Relaxed structures from a DFT study of As on Se's site at the Se core of the 30° Shockley partial in ZnSe (F-43m)

They can include metastable forms and reference structures, such as a clean host or a free molecule. Learned potentials proposed many of the starting structures, and made any amorphous part.

The defect in the dipole's cell (AsSe287Zn288, charge -1), relaxed in r2SCAN:
576
Lattice="21.4935 -19.6491 0.9503 20.2659 19.6491 -1.1305 0 0 16.0278" pbc="T T T"
Zn 27.238 10.25 -0.553
Se 11.012 9.384 -0.505
Se 27.232 12.678 -0.534
Zn 24.964 6.971 -0.419
Se 17.997 9.395 -0.371
Se 24.938 9.41 -0.448
Zn 13.335 10.195 -0.418
Zn 20.309 10.216 -0.382
Se 13.355 12.663 -0.425
Se 20.31 12.668 -0.37
Zn 15.682 13.471 -0.364
Zn 22.623 13.501 -0.419
Se 22.655 15.947 -0.363
Zn 15.788 3.674 -0.259
Zn 22.738 3.685 -0.256
Se 15.715 6.129 -0.349
Se 22.672 6.131 -0.346
Zn 18.026 6.941 -0.33
Zn 18.062 16.766 -0.285
Se 20.448 2.855 -0.222
Se 25.245 -0.428 -0.056
Zn 13.701 0.413 -0.057
Zn 20.61 0.408 -0.064
Zn 27.497 0.457 -0.083
Se 11.436 -0.418 0.019
Se 18.318 -0.41 -0.04
Se 16.145 -3.673 0.143
Se 23.112 -3.687 0.107
Zn 18.445 -2.86 0.092
Zn 25.427 -2.888 0.136
Se 30.2 -3.634 0.245
Zn 11.507 -2.863 0.209
Se 27.863 -6.959 0.273
Zn 30.185 -6.131 0.345
Zn 9.283 -6.172 0.43
Se 9.252 -3.759 0.392
Zn 32.552 -2.913 0.574
Se 37.225 -3.714 0.652
Zn 4.704 -2.834 0.671
Se 4.788 -0.392 0.735
Se 32.77 -0.418 0.841
Se 39.678 -0.421 0.8
Zn 37.401 0.423 0.847
Zn 2.531 0.427 0.883
Se 37.587 2.873 1.048
Zn 5.161 3.634 1.216
Zn 33.085 3.798 1.191
Se 33.071 6.218 1.255
Zn 30.742 0.669 1.401
Se 30.759 3.039 1.445
Zn 28.417 7.034 1.442
Se 28.408 9.462 1.442
Zn 7.526 6.896 1.459
Zn 26.072 13.507 1.477
Se 9.956 2.816 1.573
Se 12.21 6.12 1.585
Se 26.137 6.162 1.581
Zn 14.528 6.931 1.643
Se 14.512 9.392 1.593
Se 21.47 9.398 1.62
Zn 16.83 10.205 1.63
Zn 23.775 10.229 1.562
Se 16.844 12.664 1.637
Se 23.766 12.672 1.575
Zn 19.164 13.488 1.64
Zn 12.26 3.657 1.672
Zn 26.17 3.724 1.663
Se 19.198 6.127 1.681
Zn 21.502 6.95 1.656
Se 19.212 15.943 1.703
Zn 21.536 16.783 1.658
Se 8.039 -0.553 1.761
Se 16.969 2.861 1.766
Se 23.905 2.856 1.755
Zn 19.271 3.676 1.77
Se 28.71 -0.412 1.945
Zn 17.129 0.413 1.943
Zn 24.066 0.409 1.929
Se 14.836 -0.403 1.985
Se 21.78 -0.421 1.952
Zn 10.203 0.38 2.006
Se 24.277 -16.772 2.109
Zn 19.645 -15.94 2.131
Se 19.618 -3.679 2.103
Zn 21.926 -2.873 2.097
Zn 14.957 -2.849 2.132
Se 19.706 -13.488 2.206
Zn 22.032 -12.673 2.204
Se 22.044 -10.217 2.22
Zn 17.413 -9.382 2.241
Se 24.354 -6.955 2.208
Se 17.375 -6.936 2.218
Zn 19.687 -6.13 2.183
Se 12.661 -3.667 2.235
Se 26.635 -3.685 2.161
Zn 28.961 -2.898 2.207
Se 26.681 -13.539 2.26
Zn 15.123 -12.628 2.279
Se 15.099 -10.19 2.308
Zn 24.37 -9.418 2.251
Zn 26.677 -6.158 2.261
Zn 12.723 -6.108 2.305
Se 29.025 -10.272 2.356
Zn 10.452 -9.368 2.443
Zn 31.341 -9.438 2.434
Se 31.353 -6.956 2.369
Zn 8.102 -2.848 2.407
Se 10.423 -6.936 2.455
Zn 33.688 -6.175 2.524
Se 33.734 -3.699 2.58
Se 5.807 -3.712 2.656
Zn 36.082 -2.897 2.661
Se 36.236 -0.43 2.837
Zn 6.088 0.384 2.781
Zn 40.873 0.423 2.799
Se 1.398 -0.408 2.905
Zn 33.986 0.461 2.866
Zn 36.48 3.723 3.064
Se 6.337 2.825 3.238
Se 34.159 2.892 3.17
Zn 31.909 7.039 3.269
Se 29.594 6.244 3.433
Zn 8.702 3.582 3.511
Zn 29.561 3.83 3.462
Se 8.693 6.069 3.487
Se 11.014 9.385 3.503
Zn 27.238 10.268 3.454
Se 27.222 12.701 3.475
Zn 11.012 6.908 3.572
Zn 24.965 6.979 3.588
Se 17.997 9.394 3.636
Se 24.94 9.42 3.56
Zn 13.337 10.195 3.588
Zn 20.309 10.218 3.625
Se 13.359 12.664 3.581
Se 20.315 12.67 3.638
Zn 15.686 13.472 3.642
Zn 22.629 13.505 3.59
Se 13.461 2.856 3.711
Se 27.34 2.89 3.67
Se 15.708 6.124 3.659
Se 22.672 6.134 3.661
Zn 18.021 6.938 3.678
Se 22.665 15.954 3.651
Zn 18.076 16.767 3.717
Se 20.446 2.855 3.785
Zn 15.773 3.668 3.752
Zn 22.736 3.687 3.75
Se 25.246 -0.428 3.948
Zn 20.6 0.406 3.938
Zn 27.497 0.46 3.923
Se 18.306 -0.412 3.954
Zn 13.632 0.41 3.97
Se 20.789 -16.772 4.122
Zn 23.128 -15.953 4.115
Se 16.13 -3.672 4.138
Se 23.114 -3.688 4.112
Zn 18.434 -2.861 4.093
Zn 25.428 -2.887 4.142
Se 11.341 -0.41 4.063
Se 23.185 -13.495 4.202
Zn 18.569 -12.661 4.217
Se 18.568 -10.211 4.238
Zn 20.886 -9.401 4.223
Se 20.858 -6.947 4.189
Zn 16.201 -6.117 4.217
Zn 23.176 -6.147 4.202
Zn 11.482 -2.851 4.237
Se 16.25 -13.48 4.268
Zn 25.522 -12.7 4.252
Se 25.536 -10.234 4.261
Zn 13.934 -9.368 4.315
Zn 27.867 -9.438 4.346
Se 27.864 -6.959 4.28
Se 13.893 -6.928 4.3
Se 30.201 -3.634 4.253
Se 11.622 -10.179 4.428
Zn 30.186 -6.131 4.353
Zn 9.25 -6.087 4.461
Se 9.188 -3.65 4.459
Zn 32.552 -2.913 4.581
Se 37.235 -3.713 4.658
Zn 4.722 -2.861 4.693
Se 4.883 -0.408 4.785
Se 32.767 -0.418 4.846
Se 39.705 -0.42 4.791
Zn 37.422 0.421 4.847
Zn 2.595 0.422 4.902
Se 37.595 2.872 5.054
Zn 5.145 3.669 5.215
Zn 33.085 3.796 5.191
Se 33.071 6.215 5.247
Zn 30.739 0.669 5.403
Se 30.758 3.039 5.448
Zn 28.416 7.037 5.447
Se 28.407 9.464 5.445
Zn 7.528 6.898 5.474
Zn 26.071 13.502 5.5
Se 9.92 2.799 5.58
Se 12.199 6.104 5.595
Se 26.137 6.163 5.586
Se 14.508 9.385 5.6
Se 21.468 9.398 5.628
Zn 16.827 10.201 5.636
Zn 23.773 10.229 5.571
Se 16.843 12.661 5.644
Se 23.764 12.672 5.589
Zn 19.163 13.487 5.647
Zn 12.237 3.637 5.687
Zn 26.17 3.725 5.668
Se 19.195 6.125 5.688
Zn 14.518 6.921 5.651
Zn 21.499 6.949 5.663
Se 19.214 15.943 5.711
Zn 21.538 16.785 5.672
Se 16.963 2.857 5.772
Se 23.906 2.856 5.759
Zn 19.266 3.673 5.776
Se 21.782 -0.423 5.949
Zn 17.123 0.409 5.939
Zn 24.067 0.409 5.932
Se 14.83 -0.409 5.977
Se 28.708 -0.413 5.951
Se 24.283 -16.775 6.115
Zn 19.655 -15.944 6.134
Se 19.618 -3.681 6.1
Zn 14.951 -2.855 6.133
Zn 21.926 -2.875 6.099
Zn 10.122 0.364 6.051
Se 19.71 -13.491 6.212
Zn 22.036 -12.677 6.208
Se 22.045 -10.22 6.227
Zn 17.414 -9.384 6.243
Se 24.353 -6.957 6.215
Se 17.376 -6.939 6.214
Zn 19.687 -6.131 6.186
Se 12.655 -3.673 6.241
Se 26.635 -3.685 6.167
Zn 28.96 -2.898 6.214
Se 26.677 -13.516 6.264
Zn 15.124 -12.63 6.28
Se 15.1 -10.193 6.303
Zn 24.371 -9.42 6.258
Zn 26.676 -6.158 6.268
Zn 12.722 -6.112 6.307
Se 29.026 -10.27 6.366
Zn 10.449 -9.363 6.437
Zn 31.342 -9.439 6.443
Se 31.354 -6.958 6.377
Se 10.416 -6.928 6.447
Zn 33.688 -6.176 6.53
Zn 8.093 -2.839 6.535
Se 33.734 -3.7 6.585
Se 5.805 -3.716 6.693
Zn 36.083 -2.898 6.663
Se 36.236 -0.429 6.83
Zn 6.005 0.425 6.827
Zn 40.884 0.42 6.798
Se 1.417 -0.406 6.907
Zn 33.985 0.463 6.866
Se 8.157 -0.518 7.07
Zn 36.48 3.724 7.066
Se 6.288 2.859 7.243
Se 34.158 2.894 7.173
Zn 31.913 7.017 7.263
Se 29.593 6.236 7.435
Zn 8.667 3.553 7.523
Zn 29.559 3.824 7.467
Se 8.686 6.049 7.501
Se 11.01 9.374 7.511
Zn 27.238 10.252 7.464
Se 27.229 12.683 7.488
Zn 11.003 6.896 7.582
Zn 24.964 6.973 7.594
Se 17.992 9.39 7.643
Se 24.938 9.413 7.566
Zn 13.332 10.188 7.595
Zn 20.305 10.214 7.633
Se 13.355 12.658 7.588
Se 20.309 12.667 7.647
Zn 15.681 13.469 7.647
Zn 22.622 13.501 7.603
Se 13.459 2.841 7.718
Se 27.338 2.886 7.675
Se 15.703 6.12 7.666
Se 22.672 6.131 7.666
Zn 18.017 6.935 7.684
Se 22.655 15.951 7.669
Zn 18.064 16.766 7.72
Se 20.449 2.854 7.788
Zn 15.767 3.664 7.759
Zn 22.738 3.685 7.755
Se 18.322 -0.415 7.943
Zn 20.612 0.406 7.936
Zn 27.495 0.456 7.929
Se 25.244 -0.429 7.953
Zn 13.683 0.393 7.996
Se 20.79 -16.775 8.13
Zn 23.128 -15.957 8.125
Se 16.144 -3.68 8.129
Se 23.112 -3.689 8.117
Zn 18.443 -2.863 8.092
Zn 25.426 -2.889 8.149
Se 11.417 -0.429 8.113
Se 23.185 -13.498 8.209
Zn 18.568 -12.66 8.22
Se 18.565 -10.21 8.244
Zn 20.884 -9.401 8.228
Se 20.856 -6.947 8.195
Zn 16.208 -6.125 8.216
Zn 23.174 -6.148 8.208
Se 16.248 -13.479 8.272
Zn 25.52 -12.7 8.265
Se 25.534 -10.233 8.271
Zn 13.939 -9.383 8.314
Se 27.863 -6.957 8.288
Se 13.904 -6.945 8.291
Se 30.201 -3.634 8.259
Zn 11.509 -2.862 8.27
Se 11.629 -10.205 8.408
Zn 27.865 -9.436 8.354
Zn 30.185 -6.131 8.36
Zn 9.276 -6.153 8.495
Se 9.237 -3.731 8.534
Zn 32.552 -2.913 8.586
Se 37.226 -3.716 8.662
Zn 4.708 -2.855 8.722
Se 32.769 -0.417 8.849
Se 39.685 -0.42 8.778
Zn 37.406 0.424 8.843
Se 4.824 -0.402 8.854
Zn 2.545 0.422 8.951
Se 37.589 2.873 9.059
Zn 5.127 3.668 9.247
Zn 33.084 3.794 9.197
Se 33.069 6.213 9.254
Zn 30.739 0.666 9.408
Se 30.757 3.036 9.454
Zn 7.522 6.897 9.479
Zn 28.414 7.017 9.454
Se 28.408 9.441 9.451
Zn 26.07 13.478 9.508
Se 9.896 2.739 9.598
Se 12.188 6.079 9.602
Se 26.133 6.153 9.593
Se 14.5 9.374 9.606
Se 21.466 9.394 9.633
Zn 16.819 10.194 9.643
Zn 23.771 10.22 9.577
Se 23.76 12.662 9.596
Zn 12.222 3.606 9.691
Zn 26.169 3.716 9.675
Se 19.198 6.127 9.692
Zn 14.508 6.909 9.658
Zn 21.501 6.947 9.668
Se 16.833 12.654 9.651
Zn 19.151 13.48 9.654
Se 19.19 15.936 9.717
Zn 21.508 16.777 9.681
Se 16.977 2.859 9.773
Se 23.904 2.852 9.766
Zn 19.277 3.677 9.78
Zn 17.185 0.415 9.943
Zn 24.066 0.406 9.94
Se 14.913 -0.423 9.972
Se 21.78 -0.423 9.957
Se 28.707 -0.414 9.957
Se 24.264 -16.774 10.136
Zn 19.648 -15.941 10.139
Se 19.617 -3.68 10.107
Zn 14.994 -2.869 10.138
Zn 21.926 -2.875 10.106
Zn 10.204 0.33 10.139
Se 19.706 -13.488 10.217
Zn 22.032 -12.675 10.213
Se 22.042 -10.218 10.234
Zn 17.411 -9.384 10.25
Se 24.351 -6.956 10.223
Se 17.374 -6.938 10.223
Zn 19.686 -6.131 10.193
Se 12.715 -3.715 10.234
Se 26.633 -3.685 10.175
Zn 28.959 -2.899 10.221
Se 26.67 -13.518 10.281
Zn 15.121 -12.632 10.286
Se 15.097 -10.195 10.312
Zn 24.369 -9.42 10.268
Zn 12.75 -6.15 10.31
Zn 26.674 -6.158 10.276
Se 29.023 -10.272 10.372
Zn 10.469 -9.446 10.433
Zn 31.34 -9.44 10.448
Se 10.467 -7.027 10.434
Se 31.352 -6.959 10.383
Zn 33.686 -6.177 10.536
Se 33.731 -3.7 10.591
Zn 8.118 -2.993 10.604
Se 5.794 -3.738 10.71
Zn 36.078 -2.897 10.669
Se 36.233 -0.428 10.836
Zn 40.818 0.429 10.799
Se 1.33 -0.413 10.911
Zn 5.863 0.407 10.926
Zn 33.982 0.463 10.873
Zn 36.475 3.726 11.074
Se 34.154 2.895 11.183
Se 8.067 -0.597 11.291
Se 6.298 2.831 11.257
Zn 31.915 7.007 11.28
Se 29.593 6.23 11.445
Zn 29.56 3.818 11.475
Se 8.684 6.05 11.502
Se 11.008 9.375 11.515
Zn 27.234 10.229 11.469
Se 27.229 12.655 11.491
Zn 8.693 3.559 11.55
Zn 11.004 6.897 11.585
Zn 24.963 6.963 11.601
Se 17.991 9.39 11.649
Se 24.933 9.401 11.573
Zn 13.331 10.188 11.601
Zn 20.303 10.209 11.639
Se 13.352 12.658 11.594
Zn 22.611 13.486 11.609
Se 13.483 2.848 11.716
Se 27.337 2.884 11.684
Se 15.71 6.125 11.671
Se 22.67 6.128 11.674
Zn 18.022 6.937 11.689
Se 20.299 12.659 11.652
Zn 15.678 13.468 11.655
Se 22.623 15.93 11.67
Zn 18.054 16.766 11.73
Se 20.451 2.854 11.796
Zn 15.788 3.672 11.758
Zn 22.739 3.682 11.763
Zn 27.495 0.454 11.937
Se 18.332 -0.412 11.968
Se 25.242 -0.43 11.962
Zn 13.781 0.413 11.961
Zn 20.621 0.407 11.952
Se 20.773 -16.77 12.14
Zn 23.111 -15.947 12.14
Se 23.11 -3.688 12.126
Zn 18.453 -2.862 12.106
Se 11.547 -0.47 12.053
Se 23.178 -13.49 12.218
Zn 18.565 -12.658 12.227
Zn 20.881 -9.4 12.235
Se 20.853 -6.945 12.203
Zn 16.213 -6.126 12.231
Zn 23.172 -6.147 12.216
Se 16.155 -3.681 12.151
Zn 11.566 -2.914 12.248
Zn 25.425 -2.889 12.156
Se 16.245 -13.477 12.282
Zn 25.516 -12.702 12.283
Se 18.562 -10.208 12.252
Se 25.533 -10.235 12.281
Zn 13.939 -9.388 12.329
Se 13.911 -6.95 12.315
Se 27.862 -6.959 12.294
Se 30.2 -3.634 12.266
Se 11.632 -10.217 12.436
Zn 27.863 -9.438 12.361
Zn 30.184 -6.131 12.366
Zn 9.308 -6.302 12.461
Se 9.348 -3.903 12.47
Zn 32.551 -2.913 12.594
Se 37.219 -3.717 12.67
Zn 4.667 -2.878 12.733
Se 39.668 -0.42 12.799
Se 4.646 -0.433 12.855
Se 32.77 -0.417 12.859
Zn 2.419 0.446 12.949
Zn 37.393 0.424 12.857
Se 37.581 2.874 13.068
Zn 33.084 3.795 13.21
Zn 5.142 3.642 13.269
Se 33.069 6.214 13.274
Zn 30.74 0.666 13.419
Se 30.757 3.036 13.465
Zn 7.522 6.891 13.488
Zn 28.415 7.017 13.463
Se 28.409 9.441 13.462
Zn 26.069 13.485 13.507
Se 9.979 2.816 13.587
Se 12.213 6.124 13.605
Se 26.134 6.153 13.602
Se 14.509 9.392 13.613
Se 21.466 9.393 13.64
Zn 23.772 10.218 13.584
Se 23.761 12.658 13.598
Zn 12.279 3.664 13.693
Zn 26.17 3.716 13.684
Se 19.198 6.127 13.7
Zn 14.531 6.933 13.664
Zn 21.502 6.946 13.676
Zn 16.828 10.203 13.651
Se 16.835 12.66 13.658
Zn 19.153 13.482 13.662
Se 19.186 15.936 13.725
Zn 21.505 16.774 13.688
As 8.143 -0.601 13.828
Se 16.977 2.862 13.782
Se 23.904 2.853 13.776
Zn 19.277 3.677 13.788
Se 14.896 -0.412 13.999
Se 21.781 -0.422 13.974
Se 28.707 -0.414 13.965
Zn 10.312 0.373 13.997
Zn 17.174 0.417 13.963
Zn 24.067 0.407 13.951
Se 24.255 -16.767 14.143
Se 19.618 -3.678 14.123
Zn 21.927 -2.874 14.117
Zn 19.639 -15.937 14.15
Se 19.702 -13.485 14.226
Zn 22.029 -12.672 14.224
Se 22.041 -10.215 14.241
Se 24.351 -6.955 14.23
Se 17.374 -6.937 14.239
Zn 19.686 -6.13 14.204
Se 26.633 -3.685 14.182
Zn 14.995 -2.859 14.153
Zn 28.959 -2.899 14.228
Se 26.673 -13.536 14.289
Zn 15.121 -12.631 14.299
Se 15.096 -10.193 14.329
Zn 17.411 -9.383 14.262
Zn 24.368 -9.419 14.276
Zn 26.674 -6.158 14.282
Zn 12.746 -6.14 14.325
Se 12.715 -3.702 14.264
Se 29.023 -10.276 14.378
Se 31.352 -6.959 14.389
Zn 8.145 -2.943 14.394
Zn 10.47 -9.439 14.463
Zn 31.339 -9.441 14.454
Se 10.466 -7.02 14.475
Zn 33.685 -6.177 14.544
Se 33.731 -3.7 14.6
Se 5.816 -3.741 14.688
Zn 36.078 -2.897 14.681
Zn 6.079 0.352 14.756
Zn 40.805 0.431 14.824
Se 1.309 -0.417 14.941
Se 36.233 -0.428 14.854
Zn 33.983 0.463 14.886
Zn 36.475 3.726 15.085
Se 34.154 2.894 15.194
Se 6.345 2.803 15.258
Zn 31.913 7.021 15.298
Zn 8.714 3.56 15.532
Zn 29.56 3.824 15.485
Se 8.696 6.057 15.507
Se 29.593 6.236 15.456
Zn 11.01 6.908 15.591
Se 13.482 2.86 15.727
Se 27.339 2.887 15.693
Se 20.771 -16.768 16.146
Zn 23.112 -15.946 16.149
Se 23.179 -13.489 16.226
Zn 18.566 -12.658 16.238
Zn 20.883 -9.4 16.244
Se 20.855 -6.945 16.212
Zn 16.207 -6.119 16.244
Zn 23.174 -6.146 16.224
Se 16.246 -13.477 16.292
Zn 25.52 -12.706 16.286
Se 18.564 -10.208 16.261
Se 25.535 -10.237 16.285
Zn 13.937 -9.376 16.342
Se 13.903 -6.937 16.334
Zn 27.864 -9.437 16.366
Se 11.629 -10.2 16.467
